Simulation summary

At the PET-OMat-S (machine-learned potential) level, hexagonal SrIrZn (P-6m2, no. 187) shows a ΔHf of -0.22 eV/atom.
According to PET-OMat-S (machine-learned potential), orthorhombic Sc4Fe3RuIn4 (Imm2, no. 44) has a bulk elastic modulus of 96 GPa.
At the PET-OMat-S (machine-learned potential) level, rhombohedral CoNbO3 (R-3, no. 148) (remark: not the ground state) shows a Voigt–Reuss–Hill shear modulus of 43.66 GPa, a VRH Young's modulus of 118.3 GPa, an elastic stiffness coefficient c11 of 192.6 GPa, an elastic stiffness coefficient c12 of 107.1 GPa, an elastic stiffness coefficient c13 of 114.2 GPa and an elastic stiffness coefficient c33 of 165.8 GPa.
At the DFT (PBEsol) level, tetragonal Sc2PdAg (P4/mmm, no. 123) shows an elastic Debye temperature θD of 274.6 K.